DFT results

compound & system & theory & remark & initial-state Ga 1s binding-energy shift (relative to its element's mean in the defect-free film) [eV] & initial-state Ga 1s binding-energy shift (relative to the same atom without the defect) [eV] \\
\hline
amorphous Ga-Zn oxide (Ga:Zn = 5:1) & Ga atom (bonded to 4 O; 3.32 Å from the defect) at an O vacancy holding one H (charge +1; as H on metal; the missing O was bonded to 3 Ga; nearest metals Ga at 1.7 Å, Ga at 1.8 Å, Ga at 2.6 Å, Ga at 3.3 Å and Ga at 3.4 Å) & DFT-r2SCAN & not checked against measurements; a learned potential made the glass; includes a lasting rearrangement of the glass; without the cell's charged background, about 0.2 eV higher per unit of positive charge; with the core hole its sign may differ & 0.19 & 0.01 \\
amorphous In-Ga-Zn-O (In:Ga:Zn = 1:3:2) & Ga atom (bonded to 4 O; 2.78 Å from the defect) at an O vacancy (charge +2; the missing O was bonded to 2 In and 1 Ga; nearest metals In at 2.2 Å, Ga at 2.8 Å, In at 3.0 Å, Zn at 3.2 Å and Ga at 3.3 Å) & DFT-r2SCAN & not checked against measurements; a learned potential made the glass; without the cell's charged background, about 0.2 eV higher per unit of positive charge; with the core hole its sign may differ & 0.12 & 0.48 \\
amorphous ternary oxide containing indium and gallium in a mole ratio of 1 to 2 & Ga atom (bonded to 4 O; 3.76 Å from the defect) at interstitial H (charge -1; as H on metal; nearest metals Ga at 1.7 Å, In at 2.1 Å, Ga at 2.5 Å, Ga at 3.1 Å and Ga at 3.4 Å) & DFT-r2SCAN & not checked against measurements; a learned potential made the glass; usually not the lowest form at this charge; without the cell's charged background, about 0.2 eV higher per unit of positive charge; with the core hole its sign may differ & 0.14 & -0.03 \\
amorphous ternary oxide containing indium and gallium in a mole ratio of 1 to 5 & Ga atom (bonded to 5 O; 3.89 Å from the defect) at an O vacancy holding one H (charge +1; as H on metal; the missing O was bonded to 3 Ga; nearest metals Ga at 1.9 Å, Ga at 2.2 Å, Ga at 2.5 Å, Ga at 3.4 Å and Ga at 3.4 Å) & DFT-r2SCAN & not checked against measurements; a learned potential made the glass; includes a lasting rearrangement of the glass; without the cell's charged background, about 0.2 eV higher per unit of positive charge; with the core hole its sign may differ & -0.11 & 0.17 \\
amorphous In-Ga-Zn-O (In:Ga:Zn = 1:2:1) & Ga atom (bonded to 4 O; 3.52 Å from the defect) at an O vacancy (charge 0; the missing O was bonded to 1 In and 3 Ga; nearest metals Ga at 1.4 Å, In at 2.0 Å, Ga at 2.3 Å, Ga at 2.6 Å and Ga at 3.5 Å) & DFT-r2SCAN & not checked against measurements; a learned potential made the glass; with the core hole its sign may differ & -0.04 & -0.25 \\
amorphous In-Ga-Zn-O (In:Ga:Zn = 1:4:1) & Ga atom (bonded to 6 O; 3.02 Å from the defect) at interstitial H (charge +1; as a hydroxyl; nearest metals Ga at 2.3 Å, Ga at 2.4 Å, Ga at 2.7 Å, Ga at 3.0 Å and Ga at 3.0 Å) & DFT-r2SCAN & not checked against measurements; a learned potential made the glass; without the cell's charged background, about 0.2 eV higher per unit of positive charge; with the core hole its sign may differ & 0.27 & 0.32 \\
Ga$_2$O$_3$ (amorphous) & Ga atom (bonded to 5 O; 3.07 Å from the defect) at an O vacancy (charge +2; the missing O was bonded to 3 Ga; nearest metals Ga at 2.4 Å, Ga at 2.5 Å, Ga at 2.7 Å, Ga at 3.1 Å and Ga at 3.7 Å) & DFT-r2SCAN & not checked against measurements; a learned potential made the glass; includes a lasting rearrangement of the glass; without the cell's charged background, about 0.2 eV higher per unit of positive charge; with the core hole its sign may differ & 0.33 & 0.35 \\
amorphous ternary oxide containing gallium and zinc in a mole ratio of 2 to 1 & Ga atom (bonded to 4 O; 3.76 Å from the defect) at interstitial H (charge +1; as a hydroxyl; nearest metals Ga at 2.3 Å, Ga at 2.4 Å, Ga at 2.6 Å, Zn at 2.6 Å and Zn at 3.0 Å) & DFT-r2SCAN & not checked against measurements; a learned potential made the glass; without the cell's charged background, about 0.2 eV higher per unit of positive charge; with the core hole its sign may differ & -0.24 & -0.07 \\